## B out-diffusion at Sc-terminated ScSi(010), c < a < b, 1.7 B nm⁻², lowest-energy site ≤ 2.15 Å deep to lowest-energy surface site
BEEF-vdW + harmonic transition-state theory on rescaled rev-vdW-DF2 geometries and vibrations results
remark: not checked against measurements; run without spin, though it may be magnetic; metastable, as a structure with a displaced host atom lies over 1 eV lower
decadic logarithm of the 200 °C rate coefficient in s⁻¹: 7.9
decadic logarithm of the 300 °C rate coefficient in s⁻¹: 8.8
decadic logarithm of the 400 °C rate coefficient in s⁻¹: 9.4